DFT results

With DD-r2SCANH, we obtain for YScV2O8 (space group I-4) (-1.5% biaxial strain in the (001) plane) a theoretical band gap of 4.65 eV.
With HISS+SOC, we obtain for tetragonal hafnium aluminum carbide (HfAlC2) (space group P4/mmm) a theoretical band gap of 0.00 eV.
With HSE06, we obtain for rhombohedral ordered In0.2Ga0.8P0.6Sb0.4 (space group R3m) a theoretical band gap of 0.17 eV.
With M06-HF, we obtain for orthorhombic strontium zinc oxide (Sr2ZnO3) (space group Immm) a theoretical band gap of 8.72 eV.
Calculations on γ-phosphorus(V) nitride (at 16 gigapascals) with HSE06 yield a theoretical band gap of 4.30 eV. Experiment gives P3N5 (amorphous) an optical gap of 5.1 eV (film, approximate value).
Calculations on hexagonal calcium copper aluminum germanide (Ca3CuAl3Ge2) (space group P-62m) with r2SCAN yield a theoretical band gap of 0.00 eV.
With r2SCAN, we obtain for tetragonal ordered Mg0.2Cd0.8O (space group I4/m) ((100)-plane biaxial strain: +2%) a theoretical band gap of 0.48 eV.
Calculations on Ti2O3 (space group Immm) with vdW-DF3-opt2 yield a theoretical band gap of 0.00 eV. In the lab, Ti2O3 (corundum, R-3c) shows a band gap of 0.2 eV (298 K).
Calculations on tetragonal Zn3S2Te (space group I-4m2) with HSE06 yield a theoretical band gap of 2.19 eV.
With PBEsol, we obtain for tetragonal yttrium scandium indium nitride (YSc2InN4) (space group I4/mmm) a theoretical band gap of 0.60 eV.
Calculations on rhombohedral Sn2Cd3SSe4 (space group R3m) (constrained to the Sn2Ge3SSe4 lattice) with HISS (remark: doubtful: it relaxed to a cell whose proportions differ from the given one's by over 8%) yield a theoretical band gap of 0.88 eV.
With LDA, we obtain for rhombohedral scandium aluminum nitride (Sc4Al3N7) (space group R3m) a theoretical band gap of 0.21 eV.
Calculations on tetragonal ordered Rb0.5Na0.5HCl2 (space group I422) with PBEsol yield a theoretical band gap of 4.83 eV.
With HSE06, we obtain for cubic ordered Mg0.25Cd0.75O (space group P-43m) (uniaxial ε_[110] = +1.5%, ε_⊥ = 0) a theoretical band gap of 1.79 eV.
Calculations on orthorhombic YSeF (yttrium selenide fluoride) (space group Pnma) with B1WC yield a theoretical band gap of 3.39 eV.
With HSE06, we obtain for orthorhombic Ag2SeO4 (silver(I) selenate) (space group Fddd) a theoretical band gap of 2.00 eV.
Calculations on orthorhombic yttrium rhodium boride (YRh2B2) (space group Fddd) (constrained to the CaRh2B2 lattice) with LAK yield a theoretical band gap of 0.00 eV.
With r2SCAN+SOC, we obtain for tetragonal intermetallic NbRh2Hg (space group I4/mmm) a theoretical band gap of 0.00 eV.
Calculations on 8H-carborundum (uniaxial ε_[0001] = +3%, ε_⊥ = 0) with DD-r2SCANH yield a theoretical band gap of 2.86 eV. When unstrained SiC (8H, P63mc) is measured, the band gap is 2.86 eV (indirect, exciton gap).
With WC, we obtain for orthorhombic ordered MgS0.6Se0.2Te0.2 (space group Imm2) (at 2 gigapascals) a theoretical band gap of 1.63 eV.
Calculations on cubic cadmium difluoride with HSE06 yield a theoretical band gap of 5.19 eV. When CdF2 (Fm-3m) is measured, the band gap is 8.0 eV (approximate).
Calculations on rhombohedral potassium barium molybdenum oxide (K2BaMo2O8) (space group R-3m) (uniaxially strained by -2% along [1-100]) with r2SCAN0 yield a theoretical band gap of 7.04 eV.
With LDA, we obtain for trigonal ordered W0.25Mo0.75SSe0.5Te0.5 (space group P3m1) a theoretical band gap of 0.00 eV.
With DD-PBE0, we obtain for trigonal B6As5N (space group P31m) a theoretical band gap of 1.46 eV.